Computed values

When ZrNiSb (space group Pnma) is calculated with r2SCAN, the imaginary dielectric function ε2 (interband only) at 3 eV is 13 and the imaginary dielectric function ε2 (interband only) at 5 eV is 10. When Sc₃GeTe₂ (space group C2/c) is calculated with r2SCAN, the imaginary dielectric function ε2 (interband only) at 3 eV is 10 and the imaginary dielectric function ε2 (interband only) at 5 eV is 8.2. We ran r2SCAN on YScNiZn (space group F-43m) and found that its imaginary dielectric function ε2 (interband only) at 3 eV is 6.6 and its imaginary dielectric function ε2 (interband only) at 5 eV is 6.0. When BaSr2Zn2Ge2 (space group R-3m) is calculated with r2SCAN+rVV10, the imaginary dielectric function ε2 (interband only) at 0.5 eV is 20, the imaginary dielectric function ε2 (interband only) at 0.75 eV is 13, the imaginary dielectric function ε2 (interband only) at 1 eV is 12, the imaginary dielectric function ε2 (interband only) at 1.25 eV is 13, the imaginary dielectric function ε2 (interband only) at 1.5 eV is 16 and the imaginary dielectric function ε2 (interband only) at 2 eV is 16. We ran r2SCAN on LiMgPd₂Al₂ (space group P3̄m1) and found that its imaginary dielectric function ε2 (interband only) at 0.5 eV is 41, its imaginary dielectric function ε2 (interband only) at 0.75 eV is 29, its imaginary dielectric function ε2 (interband only) at 1 eV is 24, its imaginary dielectric function ε2 (interband only) at 1.25 eV is 35, its imaginary dielectric function ε2 (interband only) at 1.5 eV is 24 and its imaginary dielectric function ε2 (interband only) at 2 eV is 7.4. We ran r2SCAN on Sr₃Mg₂In (space group P3̄m1) and found that its imaginary dielectric function ε2 (interband only) at 0.5 eV is 68, its imaginary dielectric function ε2 (interband only) at 0.75 eV is 21, its imaginary dielectric function ε2 (interband only) at 1 eV is 15, its imaginary dielectric function ε2 (interband only) at 1.25 eV is 13, its imaginary dielectric function ε2 (interband only) at 1.5 eV is 16 and its imaginary dielectric function ε2 (interband only) at 2 eV is 15. When In₆Ga₂Bi (space group C2/m) is calculated with r2SCAN, the imaginary dielectric function ε2 (interband only) at 0.5 eV is 159, the imaginary dielectric function ε2 (interband only) at 0.75 eV is 126, the imaginary dielectric function ε2 (interband only) at 1 eV is 101, the imaginary dielectric function ε2 (interband only) at 1.25 eV is 64, the imaginary dielectric function ε2 (interband only) at 1.5 eV is 48 and the imaginary dielectric function ε2 (interband only) at 2 eV is 27. When Zr5Nb2 (space group I4/mmm) is calculated with r2SCAN, the imaginary dielectric function ε2 (interband only) at 3 eV is 16 and the imaginary dielectric function ε2 (interband only) at 5 eV is 10. We ran r2SCAN on MgFe₂RuC (space group P4/mmm) and found that its imaginary dielectric function ε2 (interband only) at 3 eV is 15 and its imaginary dielectric function ε2 (interband only) at 5 eV is 7.5. We ran r2SCAN+rVV10 on Mg₂In₂Bi (space group P4/mbm) and found that its imaginary dielectric function ε2 (interband only) at 3 eV is 8.2 and its imaginary dielectric function ε2 (interband only) at 5 eV is 2.3. We ran r2SCAN on La2RuAgIn (space group P21/m) and found that its imaginary dielectric function ε2 (interband only) at 0.5 eV is 76, its imaginary dielectric function ε2 (interband only) at 0.75 eV is 47, its imaginary dielectric function ε2 (interband only) at 1 eV is 36, its imaginary dielectric function ε2 (interband only) at 1.25 eV is 30, its imaginary dielectric function ε2 (interband only) at 1.5 eV is 27 and its imaginary dielectric function ε2 (interband only) at 2 eV is 20. When NbPdGa (space group I4mm) is calculated with r2SCAN, the imaginary dielectric function ε2 (interband only) at 0.5 eV is 11, the imaginary dielectric function ε2 (interband only) at 0.75 eV is 23, the imaginary dielectric function ε2 (interband only) at 1 eV is 38, the imaginary dielectric function ε2 (interband only) at 1.25 eV is 36, the imaginary dielectric function ε2 (interband only) at 1.5 eV is 30 and the imaginary dielectric function ε2 (interband only) at 2 eV is 22. When PtZn₂Al₆ (space group Immm) is calculated with r2SCAN, the imaginary dielectric function ε2 (interband only) at 3 eV is 28 and the imaginary dielectric function ε2 (interband only) at 5 eV is 5.2. When GaAlSn (space group F4̄3m) is calculated with r2SCAN, the imaginary dielectric function ε2 (interband only) at 3 eV is 7.7 and the imaginary dielectric function ε2 (interband only) at 5 eV is 3.5. When ScCu₂AgGa₂ (space group P3̄m1) is calculated with r2SCAN, the imaginary dielectric function ε2 (interband only) at 3 eV is 9.9 and the imaginary dielectric function ε2 (interband only) at 5 eV is 6.2. We ran r2SCAN on LaY₂Si₆ (space group P6/mmm) and found that its imaginary dielectric function ε2 (interband only) at 0.5 eV is 59, its imaginary dielectric function ε2 (interband only) at 0.75 eV is 40, its imaginary dielectric function ε2 (interband only) at 1 eV is 44, its imaginary dielectric function ε2 (interband only) at 1.25 eV is 45, its imaginary dielectric function ε2 (interband only) at 1.5 eV is 36 and its imaginary dielectric function ε2 (interband only) at 2 eV is 18. We ran r2SCAN on Y4CuC2S (space group P-6m2) and found that its imaginary dielectric function ε2 (interband only) at 0.5 eV is 4.7, its imaginary dielectric function ε2 (interband only) at 0.75 eV is 6.0, its imaginary dielectric function ε2 (interband only) at 1 eV is 3.4, its imaginary dielectric function ε2 (interband only) at 1.25 eV is 9.9, its imaginary dielectric function ε2 (interband only) at 1.5 eV is 7.5 and its imaginary dielectric function ε2 (interband only) at 2 eV is 14. When LaCu3Zn2 (space group Cmmm) is calculated with r2SCAN, the imaginary dielectric function ε2 (interband only) at 0.5 eV is 96, the imaginary dielectric function ε2 (interband only) at 0.75 eV is 72, the imaginary dielectric function ε2 (interband only) at 1 eV is 48, the imaginary dielectric function ε2 (interband only) at 1.25 eV is 30, the imaginary dielectric function ε2 (interband only) at 1.5 eV is 23 and the imaginary dielectric function ε2 (interband only) at 2 eV is 8.9. We ran r2SCAN on MgPdGa₅ (space group P4/mmm) and found that its imaginary dielectric function ε2 (interband only) at 3 eV is 12 and its imaginary dielectric function ε2 (interband only) at 5 eV is 5.2. We ran r2SCAN on LaZn₃Ga₂ (space group C2/m) and found that its imaginary dielectric function ε2 (interband only) at 0.5 eV is 47, its imaginary dielectric function ε2 (interband only) at 0.75 eV is 41, its imaginary dielectric function ε2 (interband only) at 1 eV is 36, its imaginary dielectric function ε2 (interband only) at 1.25 eV is 34, its imaginary dielectric function ε2 (interband only) at 1.5 eV is 35 and its imaginary dielectric function ε2 (interband only) at 2 eV is 29. When CrMnGaC (space group P6₃mc) is calculated with r2SCAN, the imaginary dielectric function ε2 (interband only) at 3 eV is 15 and the imaginary dielectric function ε2 (interband only) at 5 eV is 15. When ZrNbCu (space group P4/nmm) is calculated with r2SCAN, the imaginary dielectric function ε2 (interband only) at 0.5 eV is 61, the imaginary dielectric function ε2 (interband only) at 0.75 eV is 35, the imaginary dielectric function ε2 (interband only) at 1 eV is 31, the imaginary dielectric function ε2 (interband only) at 1.25 eV is 27, the imaginary dielectric function ε2 (interband only) at 1.5 eV is 25 and the imaginary dielectric function ε2 (interband only) at 2 eV is 25. When CaAuZn3 (space group Cmcm) is calculated with r2SCAN, the imaginary dielectric function ε2 (interband only) at 3 eV is 4.0 and the imaginary dielectric function ε2 (interband only) at 5 eV is 5.1. We ran r2SCAN on PrRu₃B₂ (space group P6/mmm) and found that its imaginary dielectric function ε2 (interband only) at 3 eV is 16 and its imaginary dielectric function ε2 (interband only) at 5 eV is 6.6. We ran r2SCAN on Sc₂Co₂Ge (space group Immm) and found that its imaginary dielectric function ε2 (interband only) at 3 eV is 14 and its imaginary dielectric function ε2 (interband only) at 5 eV is 8.5. When Zr₈NS₂ (space group C2/m) is calculated with r2SCAN, the imaginary dielectric function ε2 (interband only) at 3 eV is 15 and the imaginary dielectric function ε2 (interband only) at 5 eV is 8.0. When MnPd₂As (space group Fm3̄m) is calculated with r2SCAN, the imaginary dielectric function ε2 (interband only) at 3 eV is 15 and the imaginary dielectric function ε2 (interband only) at 5 eV is 9.6. When Ni2Pt3Ag (space group P-3m1) is calculated with r2SCAN, the imaginary dielectric function ε2 (interband only) at 3 eV is 11 and the imaginary dielectric function ε2 (interband only) at 5 eV is 5.0. When GdMg2Ag (space group Fm-3m) is calculated with r2SCAN, the imaginary dielectric function ε2 (interband only) at 0.5 eV is 58, the imaginary dielectric function ε2 (interband only) at 0.75 eV is 42, the imaginary dielectric function ε2 (interband only) at 1 eV is 28, the imaginary dielectric function ε2 (interband only) at 1.25 eV is 18, the imaginary dielectric function ε2 (interband only) at 1.5 eV is 17 and the imaginary dielectric function ε2 (interband only) at 2 eV is 15. When La₃Pd₄In₂ (space group C2/m) is calculated with r2SCAN, the imaginary dielectric function ε2 (interband only) at 3 eV is 10 and the imaginary dielectric function ε2 (interband only) at 5 eV is 8.1. We ran r2SCAN on CaPd₂Pt (space group R3̄m) and found that its imaginary dielectric function ε2 (interband only) at 0.5 eV is 64, its imaginary dielectric function ε2 (interband only) at 0.75 eV is 56, its imaginary dielectric function ε2 (interband only) at 1 eV is 55, its imaginary dielectric function ε2 (interband only) at 1.25 eV is 36, its imaginary dielectric function ε2 (interband only) at 1.5 eV is 26 and its imaginary dielectric function ε2 (interband only) at 2 eV is 19. We ran r2SCAN on Ca2LaSc (space group P4mm) and found that its imaginary dielectric function ε2 (interband only) at 3 eV is 4.9 and its imaginary dielectric function ε2 (interband only) at 5 eV is 2.6.